Calculated properties

Ga3P2As in R3, Sb substituting for As (site 1 of 2), 1 in 4 | PBEsol+SOC | calculated max. energy gap near EF: 0.674 eV | calculated E_gap (HOMO-LUMO): 0.674 eV